Calculated properties

* β-Ga2O3, Hf_Ga–V_O, on the 6-fold O-coordinated Ga site (mean Ga–O 2.00 Å) and the 4-fold Ga-coordinated O site (mean O–Ga 2.01 Å), magnetic moment 1 μB in the +2 charge state and 0 μB in the +1 state, metastable configuration for charges +2 and +1: DFT-r2SCAN (remark: one charge is never the lowest (negative U); the pair isn't bound at some charges; the host also self-traps holes; such barriers missed their lab check, and real ones can be far lower) classical capture barrier from the configuration-coordinate curves (hole capture at charge +1) 0.03 eV, Marcus capture barrier (hole capture at charge +1) 0.02 eV
* α-cristobalite SiO2(101) slab bearing 4.9 single silanols (≡Si-OH) per square nanometer of surface, band of the scissor of OH2 bonded to Mg (one mode per cell) at the reacting site before the step Mg-O-H* + HfCl4 → Mg-O-HfCl3* + HCl (earlier: MgCp2 binds at O-H and loses Cp as CpH, then H2O replaces the grafted group's Cp with OH, releasing CpH), lateral cell size 1.6 nm²: r²SCAN+rVV10 (remark: not checked against measurements; other bonds also changed, which the equation doesn't show) infrared intensity (per cell, field normal to the surface) 14 km/mol
* near-interfacial oxygen vacancy in the Al2O3/Al0.25Ga0.75N(0001) system, Ga-face (0001) Al0.25Ga0.75N/a-Al2O3 interface 1, site 3.1 Å into the Al2O3, bonded to 3 Al: DFT-r2SCAN (remark: one site in one model; shallow levels aren't counted; a lower structure may be missing) stable charge with the Fermi level at the VBM of Al0.25Ga0.75N 2 e, stable charge with the Fermi level at the CBM of Al0.25Ga0.75N 0.00 e
* Ta2N (space group P-31m), C_i, another low site, C next to 6 Ta, host N displaced off the lattice sites, 2.14 Å from the nearest ideal Ta site: DFT-r2SCAN Bader charge of C -1.97 e, Bader volume of C 10.6 Å³
* amorphous multicomponent oxide with In, Ga and Zn cations in a mole ratio of 5:1:3, O atom (neighbours Zn at 1.92 Å (which has 4 O), In at 2.06 Å (5 O), In at 2.18 Å (5 O), In at 2.59 Å (4 O); 3.6 Å from the defect) at an O vacancy (charge 0; the missing O was bonded to 2 In, 1 Ga and 1 Zn; nearest metals In at 1.7 Å, In at 1.9 Å, Zn at 2.6 Å, Ga at 3.2 Å and Ga at 3.3 Å): r²SCAN ΔSCF (remark: not checked against measurements; a learned potential made the glass) core-level O 1s binding-energy shift (relative to its element's mean in the defect-free film) -0.45 eV
* inverse spinel SnZn2O4 (space group P4122), As_O, at the 8d position surrounded by 3 Zn and 1 Sn atoms at 2.04 Å on average: G₀W₀@r²SCAN + r²SCAN relaxation energies (remark: an unsure finite-size correction; a charge may not be stable; the host's gap may be too narrow; not converged with the cell's size; not checked against measurements) transition level above valence band (+3/+2) 2.21 eV
* elementary step Al(CH3)2Cl* → Al(CH3)Cl* + CH3* on Al3Sc(111) (Al/Sc termination) precovered with 4.3 N(CH3)2 per nm², simulation cell of 1.16 nm² in the surface plane: rev-vdW-DF2 (remark: the saddle has no imaginary mode on a rigid slab; the layer rearranges into a higher form than its reference, and a lower one may exist) Al-C distance in the transition state (breaking bond) 2.77 Å, net Bader charge on the adsorbate in the transition state -0.59 e, zero-point correction to the forward barrier 0.01 eV
* diffusion of the interstitial F along the Σ5 (310)[001] symmetric tilt grain boundary in fluorite NiSi2: DFT-PBEsol (remark: not checked against measurements) migration barrier (along [001]) 1.82 eV, migration barrier (along [1-30]) 1.93 eV, migration barrier in the easiest direction minus the bulk's 0.66 eV, migration barrier in the easiest direction minus the bulk's, plus the segregation energy -1.41 eV